C12H12S4 [P2_1/c, #14] (at 3 GPa) was studied in MACE-MPA-0+D3(BJ) (machine-learned potential), where its wavenumber of the lowest-lying optical phonon at the Brillouin zone centre (negative if imaginary) equals 24.48 cm-1. Within MACE-MPA-0 (machine-learned potential), Nb2Co3Al [Cmmm, #65] is found to have a wavenumber of the lowest-lying optical phonon at the Brillouin zone centre (negative if imaginary) of 59.31 cm-1. LaCdPS [R-3m, #166] was studied in BEEF-vdW, where its wavenumber of the lowest-lying optical phonon at the Brillouin zone centre (negative if imaginary) equals 54.34 cm-1. Within PET-MAD-S 1.6 (machine-learned potential), Li2TcF6 [P-3m1, #164] is found to have a wavenumber of the lowest-lying optical phonon at the Brillouin zone centre (negative if imaginary) of -36.24 cm-1. Within r2SCAN+D3(BJ), C16H6F4N2O2 [P2_1/c, #14] (at 2 GPa) is found to have a wavenumber of the lowest-lying optical phonon at the Brillouin zone centre (negative if imaginary) of 52.77 cm-1. Hg2PoTe [P4/mmm, #123] was studied in PET-MAD-S 1.6 (machine-learned potential), where its wavenumber of the lowest-lying optical phonon at the Brillouin zone centre (negative if imaginary) equals 26.62 cm-1. Within SevenNet-0 (machine-learned potential), Cs2Ag3I2Br3 [C2/m, #12] is found to have a wavenumber of the lowest-lying optical phonon at the Brillouin zone centre (negative if imaginary) of -33.15 cm-1. Within PET-OMat-S (machine-learned potential), NaLi2Y3S6 [C2/m, #12] is found to have a wavenumber of the lowest-lying optical phonon at the Brillouin zone centre (negative if imaginary) of 82.90 cm-1. Ga5N2P3 [R3m, #160] was studied in PET-OMat-S (machine-learned potential), where its wavenumber of the lowest-lying optical phonon at the Brillouin zone centre (negative if imaginary) equals 57.98 cm-1. Within DFT-PBEsol, MoCu3Se4 [P-43m, #215] is found to have a wavenumber of the lowest-lying optical phonon at the Brillouin zone centre (negative if imaginary) of 66.35 cm-1. Cd2Zn3Se3Te2 [R3m] was studied in Stillinger-Weber (force field), where its wavenumber of the lowest-lying optical phonon at the Brillouin zone centre (negative if imaginary) equals 34.53 cm-1. Within PET-OMat-S (machine-learned potential), FeRuPt4Ni4 [P4mm, #99] is found to have a wavenumber of the lowest-lying optical phonon at the Brillouin zone centre (negative if imaginary) of 43.66 cm-1. Within DFT-PBEsol, ordered GeS0.5Te0.5 [R3m, #160] (+1.5% biaxial strain in the (0001) plane) is found to have a wavenumber of the lowest-lying optical phonon at the Brillouin zone centre (negative if imaginary) of -53.45 cm-1. NaBaCdSb [F-43m] was studied in PET-OMat-S+D3(BJ) (machine-learned potential), where its wavenumber of the lowest-lying optical phonon at the Brillouin zone centre (negative if imaginary) equals 65.21 cm-1. ordered TiFeRhGa0.5Al0.5 [P-4m2, #115] was studied in PET-OMat-S+D3(BJ) (machine-learned potential), where its wavenumber of the lowest-lying optical phonon at the Brillouin zone centre (negative if imaginary) equals 155.1 cm-1. Ag12In3Sn [P4/mmm, #123] was studied in DFT-PBEsol, where its wavenumber of the lowest-lying optical phonon at the Brillouin zone centre (negative if imaginary) equals 37.38 cm-1. Within PET-OMat-S (machine-learned potential), HfLi4Zn [F-43m, #216] is found to have a wavenumber of the lowest-lying optical phonon at the Brillouin zone centre (negative if imaginary) of 80.51 cm-1. Within HISS, CaPb2S3 [P-3m1] is found to have a wavenumber of the lowest-lying optical phonon at the Brillouin zone centre (negative if imaginary) of 42.36 cm-1. C6H2B2Cl2O4 [P-1, #2] (at 4 GPa) was studied in r2SCAN+D3(BJ), where its wavenumber of the lowest-lying optical phonon at the Brillouin zone centre (negative if imaginary) equals 96.32 cm-1. Ga4BN4Sb [R3m, #160] was studied in MACE-MPA-0 (machine-learned potential), where its wavenumber of the lowest-lying optical phonon at the Brillouin zone centre (negative if imaginary) equals 35.38 cm-1. C4HClN2S2 [P2_1/c, #14] (at 0.5 GPa) was studied in rVV10, where its wavenumber of the lowest-lying optical phonon at the Brillouin zone centre (negative if imaginary) equals 32.54 cm-1. HfZr2Ru4Ge2Si2 [Immm] was studied in PET-OMat-S (machine-learned potential), where its wavenumber of the lowest-lying optical phonon at the Brillouin zone centre (negative if imaginary) equals 74.23 cm-1. LiHg2TlO4 [I-42m, #121] was studied in SevenNet-0+D3(BJ) (machine-learned potential), where its wavenumber of the lowest-lying optical phonon at the Brillouin zone centre (negative if imaginary) equals 37.00 cm-1. CH2ClI [Pna2_1, #33] (at 4 GPa) was studied in r2SCAN+D3(BJ), where its wavenumber of the lowest-lying optical phonon at the Brillouin zone centre (negative if imaginary) equals 16.54 cm-1.